DFT-HSE06 run on barium aluminum sulfide (Ba2AlS4) (space group P-1), (100) surface plane, outermost layer S, subsurface AlS, from the bulk band edges finished: ionization potential = 5.56 eV
DFT-HSE06 run on BaZn3(BO3)2F2 (space group P-3), (10-10) surface, ending in half a plane of BaZn over O, from the bulk band edges finished: ionization potential = 7.34 eV
DFT-r2SCAN run on barium calcium ruthenium oxide (Ba3CaRuO6) (space group R-3c), (01-12) surface plane, outermost layer O, subsurface BaCa, from the bulk band edges finished: ionization potential = 2.65 eV
DFT-r2SCAN run on thallium iron sulfide (TlFe2S2) (space group Cmcm), (150) surface plane, outermost layer S, subsurface TlFe2, from the bulk band edges finished: ionization potential = 4.12 eV
r2SCAN+rVV10 run on (110)-oriented Ge2SiS4 surface (space group P21/c), outermost layer GeS, subsurface S, from the bulk band edges finished: ionization potential = 5.94 eV
DFT-r2SCAN run on (110)-oriented monoclinic Na2CO3 surface, outermost layer a half-occupied layer of Na, subsurface O, from the bulk band edges finished: ionization potential = 4.43 eV
DFT-r2SCAN run on (100)-oriented defect chalcopyrite Ga2ZnS4 surface, outermost layer a half-occupied layer of S, subsurface ZnGa2, from the bulk band edges finished: ionization potential = 7.38 eV
DFT-HSE06 run on (111)-oriented FeSi-type RuGe surface, outermost layer Ru, subsurface 3 Ge, from the bulk band edges finished: ionization potential = 4.68 eV
r2SCAN+U run on (10-11)-oriented Co3Sb4O6F6 surface (space group R3), outermost layer F (out of OF), subsurface F, from the bulk band edges finished: ionization potential = 6.68 eV
DFT-HSE06 run on (11-1)-oriented GeSi2S6 surface (space group C2/c), outermost layer S, subsurface S and SiS, from the bulk band edges finished: ionization potential = 6.73 eV
r2SCAN+rVV10 run on silver copper indium telluride (AgCu3In4Te8) (space group P1), (102) surface plane, outermost layer Te, subsurface Cu2In2Te2, from the bulk band edges finished: ionization potential = 4.88 eV
DFT-r2SCAN run on (101)-oriented ScCuOSe surface (space group P4/nmm), outermost layer Sc, subsurface CuO, from the bulk band edges finished: ionization potential = 3.80 eV
DFT-HSE06 run on (011)-oriented CdPb6TeO10 surface (space group C2221), outermost layer 2 Pb (out of Pb2O2), subsurface 2 O (out of Pb2O2) and PbO, from the bulk band edges finished: ionization potential = 5.82 eV
DFT-HSE06 run on (010)-oriented ordered GeTe0.75Se0.25 surface (space group P2/c), outermost layer 2 Te, subsurface 2 Ge, from the bulk band edges finished: ionization potential = 4.46 eV
DFT-HSE06 run on magnesium nickel oxide (MgNi2O4) (space group I41/a), (110) surface plane, outermost layer O, subsurface Ni2O2, from the bulk band edges finished: ionization potential = 7.40 eV
DFT-r2SCAN run on BaSrTi2O6 (space group P4/mmm), (101) surface, ending in half a plane of SrO over TiO2, from the bulk band edges finished: ionization potential = 5.47 eV
r2SCAN+U run on (011)-oriented V2SiO5 surface (space group Fddd), outermost layer a half-occupied layer of V, subsurface O, from the bulk band edges finished: ionization potential = 5.62 eV
r2SCAN+rVV10 run on barium zirconium sulfide (Ba3ZrS5) (space group I4/mcm), (112) surface plane, outermost layer a half-occupied layer of Ba4S2, subsurface 2 S, from the bulk band edges finished: ionization potential = 3.60 eV
r2SCAN+rVV10 run on C8H8DyNO9 (space group P-1), (100) surface, ending in H (out of HO) over H, H, O (out of HO) and CH, from the bulk band edges (remark: 4f levels left out) finished: ionization potential = 5.73 eV
DFT-r2SCAN run on magnesium tantalum nitride (Mg2TaN3) (space group C2/m), (10-1) surface plane, outermost layer Mg2TaN3, subsurface Mg2TaN3, from the bulk band edges finished: ionization potential = 4.51 eV
r2SCAN+rVV10 run on bismuth aluminum sulfide (BiAlS3) (space group P21/c), (10-2) surface plane, outermost layer S, subsurface Bi, from the bulk band edges finished: ionization potential = 5.76 eV
DFT-r2SCAN run on magnesium cadmium oxide (MgCd2O3) (space group Cmc21), (310) surface plane, outermost layer O, subsurface MgCd2O2, from the bulk band edges finished: ionization potential = 6.00 eV
DFT-HSE06 run on strontium bismuth oxide (SrBi2O6) (space group P63/mcm), (0001) surface plane, outermost layer a half-occupied layer of Sr, subsurface 3 O, from the bulk band edges finished: ionization potential = 6.27 eV
DFT-r2SCAN run on Ba3Sc4O9 (space group R-3), (02-27) surface, ending in Ba (out of Ba3Sc4O7) over O, Ba2Sc4O7 (out of Ba3Sc4O7) and O, from the bulk band edges finished: ionization potential = 3.77 eV
r2SCAN+rVV10 run on (001)-oriented Ga2Cu2Te3Se surface (space group C2), outermost layer Te, subsurface Ga, from the bulk band edges finished: ionization potential = 4.90 eV
DFT-HSE06 run on Sr3Nb2O8 (space group R-3m), (01-12) surface, ending in O over SrO, from the bulk band edges finished: ionization potential = 6.89 eV
r2SCAN+rVV10 run on barium aluminum arsenide (Ba3AlAs3) (space group Cmce), (100) surface plane, outermost layer 2 Ba, subsurface 2 As, from the bulk band edges finished: ionization potential = 3.06 eV
DFT-HSE06 run on (101)-oriented Sr3SiO5 surface (space group I4/mcm), outermost layer a half-occupied layer of O, subsurface O and Sr, from the bulk band edges finished: ionization potential = 5.77 eV
DFT-r2SCAN run on (001)-oriented double perovskite TmSr2SbO6 surface, outermost layer 2 O, subsurface TmSb, from the bulk band edges (remark: 4f levels left out) finished: ionization potential = 5.93 eV
r2SCAN+rVV10 run on magnesium indium tin arsenide (MgIn2SnAs4) (space group I-42m), (101) surface plane, outermost layer a half-occupied layer of Mg, subsurface As, from the bulk band edges finished: ionization potential = 5.00 eV
DFT-r2SCAN run on (11-1)-oriented monoclinic NbLaO4 surface, outermost layer O, subsurface La, from the bulk band edges finished: ionization potential = 5.53 eV
r2SCAN+rVV10 run on (010)-oriented Ba4Si3Br2 surface (space group P21/c), outermost layer Ba, subsurface Ba and Ba, from the bulk band edges finished: ionization potential = 2.87 eV